First-principles data

With r2SCAN meta-GGA, we obtain for an In atom (bonded to 5 O; 3.85 Å from the defect) at an O vacancy holding two H (charge +2; as one H on metal and a hydroxyl; the missing O was bonded to 1 In and 2 Zn; nearest metals Zn at 1.7 Å, In at 2.1 Å, Zn at 2.5 Å, In at 3.4 Å and In at 3.5 Å) in amorphous In-Zn mixed oxide with a molar In-to-Zn ratio of 2:1 (remark: such values missed their lab check, which had only other elements; a learned potential made the glass) a ¹¹⁵In C_Q of -194 MHz and a quadrupolar asymmetry parameter η_Q of 0.50. With HSE06 on r²SCAN geometries, we obtain for an In atom (bonded to 6 O; 2.91 Å from the defect) at interstitial H (charge -1; as H on metal; nearest metals Ga at 1.5 Å, Ga at 2.6 Å, Ga at 2.6 Å, In at 2.9 Å and Zn at 3.2 Å) in amorphous oxide with a metal composition of In:Ga:Zn = 1:4:1 (remark: such values missed their lab check, which had only other elements; a learned potential made the glass; usually not the lowest form at this charge; includes a lasting rearrangement of the glass) a ¹¹⁵In C_Q of -139 MHz. Calculations on an In atom (neighbours O at 2.11, 2.11, 2.15, 2.21 and 2.55 Å; H at 1.79 Å; nearest metal Ga at 3.10 Å; 1.79 Å from the defect) at interstitial H (charge -1; as H on metal; nearest metals In at 1.8 Å, In at 1.8 Å, Ga at 3.0 Å, Ga at 3.1 Å and In at 3.3 Å) in amorphous In-Ga mixed oxide with a molar In-to-Ga ratio of 2:1 with HSE06 on r²SCAN geometries (remark: such values missed their lab check, which had only other elements; a learned potential made the glass; usually not the lowest form at this charge) yield a ¹¹⁵In C_Q of 307 MHz and a quadrupolar asymmetry parameter η_Q of 0.59. Calculations on an In atom (bonded to 6 O; 2.31 Å from the defect) at an O vacancy (charge +2; the missing O was bonded to 4 In; nearest metals In at 2.0 Å, In at 2.3 Å, In at 2.5 Å, In at 2.6 Å and In at 3.1 Å) in amorphous oxide with a metal composition of In:Ga:Zn = 4:1:1 with r2SCAN meta-GGA (remark: such values missed their lab check, which had only other elements; a learned potential made the glass; includes a lasting rearrangement of the glass) yield a ¹¹⁵In C_Q of 185 MHz and a quadrupolar asymmetry parameter η_Q of 0.43. With HSE06 on r²SCAN geometries, we obtain for an In atom (bonded to 6 O at 2.14 to 2.41 Å) in amorphous oxide with a metal composition of In:Ga:Zn = 2:1:2 (defect-free, quenched sample 6) (remark: such values missed their lab check, which had only other elements; a learned potential made the glass) a ¹¹⁵In C_Q of -153 MHz. With LAK on r²SCAN geometries, we obtain for an In atom (neighbours O at 2.14, 2.15, 2.20, 2.20 and 2.31 Å; H at 1.89 Å; nearest metal Zn at 3.05 Å; 1.89 Å from the defect) at interstitial H (charge -1; as H on metal; nearest metals In at 1.9 Å, In at 2.2 Å, Ga at 2.8 Å, Zn at 2.9 Å and In at 2.9 Å) in amorphous oxide with a metal composition of In:Ga:Zn = 3:1:1 (remark: such values missed their lab check, which had only other elements; a learned potential made the glass; usually not the lowest form at this charge) a ¹¹⁵In C_Q of 214 MHz and a quadrupolar asymmetry parameter η_Q of 0.64. Calculations on an In atom (bonded to 5 O; 3.18 Å from the defect) at an O vacancy holding two H (charge 0; as two H on metals; the missing O was bonded to 2 In and 2 Zn; nearest metals Zn at 1.9 Å, In at 2.4 Å, Zn at 2.6 Å, In at 2.8 Å and Zn at 3.0 Å) in amorphous In-Zn mixed oxide with a molar In-to-Zn ratio of 1:2 with HSE06 on r²SCAN geometries (remark: such values missed their lab check, which had only other elements; a learned potential made the glass) yield a ¹¹⁵In C_Q of 295 MHz. With r2SCAN meta-GGA, we obtain for an In atom (bonded to 6 O at 2.06 to 2.36 Å) in amorphous In-Ga mixed oxide with a molar In-to-Ga ratio of 1:2 (defect-free, quenched sample 3) (remark: such values missed their lab check, which had only other elements; a learned potential made the glass) a ¹¹⁵In C_Q of -287 MHz and a quadrupolar asymmetry parameter η_Q of 0.88. With HSE06 on r²SCAN geometries, we obtain for an In atom (bonded to 6 O; 3.72 Å from the defect) at an O vacancy holding two H (charge 0; as two H on metals; the missing O was bonded to 1 In, 1 Ga and 2 Zn; nearest metals In at 2.1 Å, Zn at 2.1 Å, Zn at 2.1 Å, Ga at 2.5 Å and Zn at 3.4 Å) in amorphous oxide with a metal composition of In:Ga:Zn = 1:1:2 (remark: such values missed their lab check, which had only other elements; a learned potential made the glass) a ¹¹⁵In C_Q of 161 MHz. With LAK on r²SCAN geometries, we obtain for an In atom (bonded to 6 O; 3.48 Å from the defect) at an O vacancy holding two H (charge 0; as two H on metals; the missing O was bonded to 1 In and 2 Ga; nearest metals Ga at 2.0 Å, In at 2.1 Å, Ga at 2.5 Å, In at 3.0 Å and Ga at 3.4 Å) in amorphous oxide with a metal composition of In:Ga:Zn = 2:3:1 (remark: such values missed their lab check, which had only other elements; a learned potential made the glass; the sign means little, as η is near 1) a ¹¹⁵In C_Q of 202 MHz. With LAK on r²SCAN geometries, we obtain for an In atom (bonded to 5 O; 3.81 Å from the defect) at an O vacancy (charge 0; the missing O was bonded to 1 In and 2 Ga; nearest metals Ga at 1.4 Å, In at 1.9 Å, Ga at 2.2 Å, In at 3.6 Å and Ga at 3.7 Å) in amorphous In-Ga mixed oxide with a molar In-to-Ga ratio of 1:1 (remark: such values missed their lab check, which had only other elements; a learned potential made the glass) a ¹¹⁵In C_Q of 206 MHz. Calculations on an In atom (bonded to 6 O; 3.15 Å from the defect) at an O vacancy holding two H (charge +2; as one H on metal and a hydroxyl; the missing O was bonded to 3 In; nearest metals In at 1.9 Å, In at 2.2 Å, In at 2.7 Å, In at 3.1 Å and In at 3.3 Å) in amorphous In-Zn mixed oxide with a molar In-to-Zn ratio of 5:1 with r2SCAN meta-GGA (remark: such values missed their lab check, which had only other elements; a learned potential made the glass) yield a ¹¹⁵In C_Q of 90 MHz and a quadrupolar asymmetry parameter η_Q of 0.46. Calculations on an In atom (bonded to 4 O; to 5 O without the defect; 2.35 Å from the defect) at an O vacancy holding one H (charge +1; as H on metal; the missing O was bonded to 2 In, 1 Ga and 1 Zn; nearest metals In at 2.0 Å, Zn at 2.1 Å, In at 2.4 Å, Ga at 3.0 Å and Ga at 3.3 Å) in amorphous oxide with a metal composition of In:Ga:Zn = 1:3:2 with r2SCAN meta-GGA (remark: such values missed their lab check, which had only other elements; a learned potential made the glass) yield a ¹¹⁵In C_Q of 253 MHz and a quadrupolar asymmetry parameter η_Q of 0.82. Calculations on an In atom (bonded to 6 O; 3.69 Å from the defect) at two interstitial H from a split H2 (charge 0; as one H on metal and a hydroxyl; the metals nearest to either H are Zn at 1.7 Å, Zn at 1.8 Å, Zn at 2.2 Å, In at 2.6 Å and In at 2.8 Å) in amorphous oxide with a metal composition of In:Ga:Zn = 2:1:3 with HSE06 on r²SCAN geometries (remark: such values missed their lab check, which had only other elements; a learned potential made the glass; the sign means little, as η is near 1) yield a ¹¹⁵In C_Q of 96 MHz. Calculations on an In atom (bonded to 6 O; 3.74 Å from the defect) at an O vacancy holding one H (charge -1; as H on metal; the missing O was bonded to 3 In and 1 Zn; nearest metals In at 2.1 Å, In at 2.1 Å, In at 2.4 Å, Zn at 2.4 Å and Zn at 3.0 Å) in amorphous InGaZnO4 with r2SCAN meta-GGA (remark: such values missed their lab check, which had only other elements; a learned potential made the glass; it may ionize in a larger cell; metals trap two of the electrons, and in HSE06 such forms are almost never as stable as charge +1) yield a ¹¹⁵In C_Q of -196 MHz and a quadrupolar asymmetry parameter η_Q of 0.89. Calculations on an In atom (with a share of the trapped electrons; neighbours O at 2.18, 2.24, 2.29 and 2.33 Å; nearest metal In at 3.00 Å; 2.67 Å from the defect) at an O vacancy holding one H (charge -1; as H on metal; the missing O was bonded to 3 In and 1 Ga; nearest metals In at 2.1 Å, In at 2.2 Å, Ga at 2.5 Å, In at 2.7 Å and In at 3.6 Å) in amorphous In-Ga mixed oxide with a molar In-to-Ga ratio of 3:1 with HSE06 on r²SCAN geometries (remark: such values missed their lab check, which had only other elements; a learned potential made the glass; it may ionize in a larger cell; metals trap two of the electrons, and in HSE06 such forms are almost never as stable as charge +1; the sign means little, as η is near 1) yield a ¹¹⁵In C_Q of -156 MHz and a quadrupolar asymmetry parameter η_Q of 0.95.